Computed values

Hafnium replacing silicon adjacent to hafnium replacing silicon (Hf$_{\mathrm{Si}}$–Hf$_{\mathrm{Si}}$) in β-Si$_{3}$N$_{4}$ (charge -1, spin 1/2, about C1 symmetry, nucleus: Si with 4 N at 1.67 to 1.77 Å, 3.07 Å from the atom with the most spin) was studied in PBEsol on HSE06 geometries (remark: the isotropic part lacks core polarization), where its ²⁹Si isotropic hyperfine coupling constant equals -19.6 MHz and its ²⁹Si anisotropic hyperfine parameter b (with A∥ = a + 2b) equals -1.77 MHz. Germanium at a substitutional site adjacent to tellurium at a substitutional site (Ge$_{\mathrm{Si}}$–Te$_{\mathrm{Si}}$) in diamond cubic Si (charge +1, spin 1/2, about C3v symmetry, nucleus: Si with 4 Si at 2.35 to 2.36 Å, 3.61 Å from the atom with the most spin, mean of 3 alike) was studied in DFT-HSE06 (remark: probably depends on the cell's size; sensitive to the k-mesh; the isotropic part lacks core polarization), where its ²⁹Si isotropic hyperfine coupling constant equals -5.48 MHz and its ²⁹Si anisotropic hyperfine parameter b (with A∥ = a + 2b) equals 0.27 MHz. A silicon antisite on the carbon site adjacent to fluorine at an interstitial site (Si$_{\mathrm{C}}$–F$_{\mathrm{i}}$) in 4H-SiC (P6$_{3}$mc) (4H polytype, charge 0, spin 1/2, on the hexagonal site of C, about Cs symmetry, nucleus: Si with 3 C at 1.84 to 1.86 Å and 1 Si at 2.24 Å, 2.24 Å from the atom with the most spin) was studied in PBEsol on HSE06 geometries (remark: this charge is never the stable one; the isotropic part lacks core polarization), where its ²⁹Si isotropic hyperfine coupling constant equals -83.8 MHz and its ²⁹Si anisotropic hyperfine parameter b (with A∥ = a + 2b) equals -32.4 MHz. Within DFT-HSE06, a silicon antisite on the hafnium site adjacent to the oxygen vacancy (Si$_{\mathrm{Hf}}$–V$_{\mathrm{O}}$) in zircon-type HfSiO$_{4}$ (charge +1, spin 1/2, about Cs symmetry, nucleus: Si with 5 O at 1.69 to 1.98 Å and 1 Si at 2.54 Å, part of the defect, 4.28 Å from the atom with the most spin) (remark: this charge is never the stable one; the isotropic part lacks core polarization) is found to have a ²⁹Si isotropic hyperfine coupling constant of -0.10 MHz and a ²⁹Si anisotropic hyperfine parameter b (with A∥ = a + 2b) of -0.40 MHz. Within r²SCAN on HSE06 geometries, boron replacing silicon adjacent to an oxygen antisite on the nitrogen site (B$_{\mathrm{Si}}$–O$_{\mathrm{N}}$) in sinoite (Si$_{2}$N$_{2}$O) (charge +1, spin 1/2, about C1 symmetry, nucleus: Si with 1 O at 1.60 Å and 3 N at 1.69 to 1.82 Å, 1.82 Å from the atom with the most spin) (remark: the isotropic part lacks core polarization) is found to have a ²⁹Si isotropic hyperfine coupling constant of 22.2 MHz and a ²⁹Si anisotropic hyperfine parameter b (with A∥ = a + 2b) of 0.31 MHz. Within PBEsol on HSE06 geometries, hafnium replacing aluminum adjacent to silicon replacing aluminum (Hf$_{\mathrm{Al}}$–Si$_{\mathrm{Al}}$) in theta-Al$_{2}$O$_{3}$ (C2/m) (charge -1, spin 1/2, on the Al site with 4 O at a mean 1.77 Å and the Al site with 6 O at a mean 1.93 Å, about Cs symmetry, nucleus: Si with 4 O at 1.68 to 2.11 Å, part of the defect, 2.63 Å from the atom with the most spin) (remark: the isotropic part lacks core polarization) is found to have a ²⁹Si isotropic hyperfine coupling constant of -32.7 MHz and a ²⁹Si anisotropic hyperfine parameter b (with A∥ = a + 2b) of -1.74 MHz. Sulfur replacing oxygen adjacent to tin replacing silicon (S$_{\mathrm{O}}$–Sn$_{\mathrm{Si}}$) in low quartz (SiO$_{2}$) (charge +3, spin 1/2, about C1 symmetry, nucleus: Si with 4 O at 1.57 to 1.75 Å, 2.95 Å from the atom with the most spin) was studied in PBEsol on HSE06 geometries (remark: the isotropic part lacks core polarization), where its ²⁹Si isotropic hyperfine coupling constant equals 1.80 MHz and its ²⁹Si anisotropic hyperfine parameter b (with A∥ = a + 2b) equals -0.39 MHz. Within PBEsol on HSE06 geometries, manganese replacing gallium adjacent to silicon replacing gallium (Mn$_{\mathrm{Ga}}$–Si$_{\mathrm{Ga}}$) in wurtzite GaN (charge 0, spin 5/2, about Cs symmetry, nucleus: Si with 4 N at 1.74 to 1.79 Å, part of the defect, 3.18 Å from the atom with the most spin) (remark: the isotropic part lacks core polarization) is found to have a ²⁹Si isotropic hyperfine coupling constant of -3.50 MHz and a ²⁹Si anisotropic hyperfine parameter b (with A∥ = a + 2b) of -0.47 MHz.